DFT results

* clean monoclinic HfO2(-111) surface, C atom (bonded to H, 2 C and Ru; one of 7 alike) of intact adsorbed Ru(EtCp)2, coverage 0.76 × 10¹⁴ cm⁻²: HSE06 ΔSCF on r²SCAN+rVV10 geometries (remark: its lab check passed, but had no case like this) carbon 1s ionisation energy referred to the adsorbate-free surface's vacuum level after calibration against a single measured line 290.09 eV
* neutral V atom interacting with a neutral Ta atom in vacuum, lowest-lying electronic state obtained: scalar-relativistic r²SCAN HOMO energy at 0.3 Å -4.50 eV, HOMO energy at 0.35 Å -4.23 eV, HOMO energy at 0.4 Å -5.31 eV, HOMO energy at 0.45 Å -5.12 eV, HOMO energy at 0.5 Å -4.66 eV, HOMO energy at 0.6 Å -4.27 eV
* Si(001)-(2×1) with all other surface sites capped by H, reaction SiHCl3(g) → SiCl3* + H* (dissociative adsorption) at the two atoms of one dimer (bare Ge and bare Ge), slab model with a 2.36 nm² lateral cell: rev-vdW-DF2//r²SCAN+rVV10 (remark: r2SCAN+rVV10 missed its lab check on barriers) forward reaction barrier from the adsorbed state 0.59 eV, TS energy vs. separated reactants 0.23 eV, backward reaction barrier 1.93 eV, ΔE‡_overall, largest rise from any state to a subsequent one 0.59 eV
* thiophene adsorbed on Si(100)-(2×1), with one OH and one H on each dimer, and every OH on the same side of the row, coverage 0.85 × 10¹⁴ cm⁻², molecular state: RPBE-D3//r²SCAN+rVV10 (remark: not checked against measurements) binding energy to the surface (negative if bound) -0.42 eV
* amorphous In-Ga-Zn-O (In:Ga:Zn = 1:1:4), H atom (neighbours Zn at 1.70 Å (which has 3 O), In at 1.91 Å (5 O); nearest O at 2.50 and 2.69 Å) at interstitial H (charge -1; as H on metal; nearest metals Zn at 1.7 Å, In at 1.9 Å, Zn at 2.5 Å, In at 2.9 Å and Zn at 3.2 Å): LAK on r²SCAN geometries (remark: such values missed their lab check, which had only other elements; a learned potential made the glass; usually not the lowest form at this charge) nuclear quadrupole coupling constant C_Q of ²H 0.075 MHz, quadrupolar asymmetry 0.07
* C on the O site of an amorphous HfO2 film stacked between Ru(0001) electrodes, N = 10.5×10¹³ cm⁻², 1.3 Å from the electrode's outermost plane at interface 1, site with 3 Hf and 1 Ru bonds: PBEsol (remark: one site in one model; the defect moves or rebonds away from this site; includes another atom's leaving its site) number of electrons transferred from the defect to the electrode (Bader) -0.01, Q_Bader(C) -1.05 e
* amorphous HfO2 film on amorphous InGa3Zn2O8, In atom (bonded to 4 O at 2.06 to 2.49 Å and 1 N at 2.17 Å; bonded to the added N; 6.0 Å into the amorphous InGa3Zn2O8 from the interface) at an O vacancy with added N (charge 0; spin moment 1 μB; 6.4 Å into the amorphous InGa3Zn2O8 from the interface) in a stack: HSE06 (remark: one small model of the interface) indium partial atomic charge (IAO scheme, ground state) 1.19 e
* gas-phase reaction Hf(MeCp)2(CH3)2 + Si(OH)2(OSiH3)2 → Hf(OSi(OH)(OSiH3)2)(MeCp)(CH3)2 + MeCpH, second reactant: a molecular model of a geminal silanol; surface modeled: silica; MeCpH: 1-methylcyclopentadiene: transition-state theory with Eckart tunneling on r²SCAN-D4//ωB97X-D3(BJ) (remark: not checked against measurements; part of the path wasn't followed, so the barrier may be higher) log₁₀ of the second-order rate constant (cm³ molecule⁻¹ s⁻¹) in the infinite-pressure limit at 100 °C -21.3, log₁₀ of the second-order rate constant (cm³ molecule⁻¹ s⁻¹) in the infinite-pressure limit at 200 °C -20.5, log₁₀ of the second-order rate constant (cm³ molecule⁻¹ s⁻¹) in the infinite-pressure limit at 300 °C -20.0, log₁₀ of the second-order rate constant (cm³ molecule⁻¹ s⁻¹) in the infinite-pressure limit at 400 °C -19.6
* neutral Br atom interacting with a neutral Rh atom in vacuum, lowest electronic state found, classical scattering, repulsive part of the potential, vs. center-of-mass energy: scalar-relativistic ωB97M-V (remark: not checked against measurements) MTCS at 100 eV 4.51 Å², MTCS at 300 eV 2.95 Å², MTCS at 1000 eV 1.63 Å², MTCS at 3000 eV 0.852 Å²
* gas-phase ion-pair formation e⁻ + Hdmamp → (CH3)2NCH2C(CH3)2⁺ (rearranged) + OH⁻ + e⁻, parent molecule: 1-dimethylamino-2-methyl-2-propanol: ωB97M-V//ωB97X-D3(BJ) (remark: not checked against measurements) E_th (thermochemical, 0 K) 7.74 eV
* substrate-free 1L-GaSe with one adsorbed Se atom: r²SCAN+rVV10 (remark: the same atoms are lower as another defect; such values missed their lab check) (+/0) CTL above the VBM -0.02 eV, (+/0) CTL below the CBM 2.61 eV, CTL (+1/0) w.r.t. vacuum -6.10 eV, (0/-) CTL above the VBM 2.60 eV, (0/-) CTL below the CBM -0.01 eV, CTL (0/-1) w.r.t. vacuum -3.48 eV
* CH3C(O)2CHC(CH3)O* dissociation into CH3C(CH)O* and CH3C(O)O* on Ir(111): r²SCAN+rVV10//rev-vdW-DF2 (remark: not checked against measurements) ΔE_r (each adsorbed species calculated separately) -1.32 eV
* 4H-SiC (P63mc), interstitial Fe, in the lowest form on its migration path: r2SCAN (remark: a rival form or path lies close; not checked against measurements) relaxation volume at charge +2, Fermi level at the top of the valence band 5.5 Å³, relaxation volume for q = +2, E_F at the CBM 6.2 Å³
* amorphous In-Ga-Zn oxide (In:Ga:Zn = 4:1:1), O atom (bonded to 4 In at 2.08 to 2.50 Å), defect-free, quenched sample 2: LAK on r²SCAN geometries (remark: such values missed their lab check; a learned potential made the glass) NQCC C_Q for ¹⁷O -2.43 MHz
* the gas-phase reaction Sn(NMe2)3(OH) → Sn(NMe2)2(OH) + NMe2: a collision-limit estimate on PBE0-D3(BJ) (remark: not checked against measurements) common logarithm of an upper bound on the high-pressure-limit rate constant in s⁻¹ at 200 °C -3.2, common logarithm of an upper bound on the high-pressure-limit rate constant in s⁻¹ at 300 °C 0.9, common logarithm of an upper bound on the high-pressure-limit rate constant in s⁻¹ at 400 °C 3.7
* low-density non-crystalline InGaZnO4 (mass density 5.53 g/cm³), O atom (bonded to 2 In, 1 Ga and 1 Zn; 2.43 Å from the defect) at interstitial H (charge -1; as H on metal; nearest metals Zn at 1.8 Å, In at 1.9 Å, Zn at 2.5 Å, Ga at 2.8 Å and In at 3.1 Å): HSE06 on r²SCAN geometries (remark: such values missed their lab check; a learned potential made the glass; usually not the lowest form at this charge) NQCC C_Q for ¹⁷O 3.08 MHz